orthorhombic Sr2PtO4 (Cmmm, orthorhombic) / DD-r2SCANH / calculated bandgap energy: 3.53 eV
B2Se3 (Cmc21) / r²SCAN / E_form: -0.11 eV atom⁻¹